Compound & Space group & Case & Functional & Remark & Result & observed \\
\hline
ordered Ge0.6Si0.4 & #44 & - & HISS & - & calculated band gap 1.14 eV & Ge0.6Si0.4 (alloy, amorphous): optical gap = 1.41 eV (film, hydrogenated alloy) \\
Pb2Y & #11 & - & PBEsol & doubtful & density of states within about 0.4 eV of the Fermi level 0.562 states/eV per atom & - \\
Au2RbCs5Br4 & #5 & - & r2SCAN & - & mean distance from Rb to its 6 nearest neighbours 3.536 Å; mean distance from Cs to its 6 nearest neighbours 3.641 Å & - \\
ordered Cd0.5Zn0.5O & #160 & - & HSE06 & - & calculated band gap 1.23 eV & - \\
In2TeS4 & #12 & biaxially strained by -1.5% in the (001) plane & r²SCAN+D3(BJ) & - & calculated smallest direct gap 1.519 eV & - \\
Sr2LiNTe & #123 & - & optB86b-vdW & doubtful: it includes the strain energy of another functional's geometry & formation energy -1.11 eV/atom & - \\
ordered Hf0.5Zr0.5Au & #99 & - & LDA & - & density of states within about 0.2 eV of the Fermi level 0.475 states/eV per atom; mean Fermi velocity 5.194 10⁵ m/s & - \\
Rh2BaGe2 & #139 & - & PBEsol & - & density 7.943 g/cm³; mean distance to the nearest neighbour 2.624 Å; lattice constant a 4.171 Å; lattice constant c 11.74 Å; mean distance from the Rh site to its 4 nearest neighbours 2.430 Å & - \\
RbCsSe & P4/nmm & - & PET-OMat-S (machine-learned potential) & - & volume 45.5 Å³/atom & - \\
MgPd5 & #189 & lattice fixed to that of Pd5Zn & rSCAN & doubtful & density of states within about 0.2 eV of the Fermi level 1.101 states/eV per atom & - \\
cubic PbBaO3 & #221 & - & WC & - & density of states within about 0.2 eV of the Fermi level 0.423 states/eV per atom & - \\
AcMgSiBr & #166 & - & SevenNet-0+D3(BJ) (machine-learned potential) & without LO-TO splitting & highest zone-center phonon 281 cm-1 & - \\